monoclinic wolframite-type CuWO4 [P2/c] was studied in PBEsol+SOC (remark: not the ground state), where its magnetization M equals 0.2 Bohr magnetons per atom. Within hybrid DFT (HSE06), VCo [P4/nmm] (remark: doubtful) is found to have a magnetization M of 0.6 Bohr magnetons per atom. SnGdO [P4/nmm, tetragonal] was studied in PBEsol+SOC, where its magnetization M equals 2.3 Bohr magnetons per atom. RuMnTa2 [P4/mmm, tetragonal] was studied in DFT (r2SCAN), where its magnetization M equals 0.0 Bohr magnetons per atom. Within DFT-PBEsol, ZrFeMnGe2 [I-4m2, tetragonal] (at 6 GPa) is found to have a magnetization M of 0.7 Bohr magnetons per atom. MoPt3S8 [C2/m] was studied in vdW-DF-C09 (remark: not the ground state), where its magnetization M equals 0.1 Bohr magnetons per atom. SnFe4C2Se [P-6m2, hexagonal] (lattice parameters set to V4SnC2Se values) was studied in WC, where its magnetization M equals 0.7 Bohr magnetons per atom. MnCo4Te6 [R-3] (-2% biaxial strain in the (0001) plane) was studied in hybrid DFT (HSE06) (remark: not the ground state), where its magnetization M equals 0.7 Bohr magnetons per atom. Within HISS, Ru6Cu2IrCo6 [Cm] (+0.8% uniaxial strain along [001]) (remark: not the ground state) is found to have a magnetization M of 1.5 Bohr magnetons per atom. Mn2AlB2 MAB phase [Cmmm] (+2.4% biaxial strain in the (001) plane, other dimensions held) was studied in hybrid DFT (HSE06) (remark: doubtful: the cell isn't fully relaxed), where its magnetization M equals 0.2 Bohr magnetons per atom. Within DFT-PBEsol, NiCo5Cr2 [I4/mmm, tetragonal] (remark: doubtful) is found to have a magnetization M of 0.1 Bohr magnetons per atom. Within DFT (r2SCAN), Zn11Mn3 [Immm, orthorhombic] (under biaxial strain of -3% in the (001) plane, other dimensions fixed) is found to have a magnetization M of 0.7 Bohr magnetons per atom.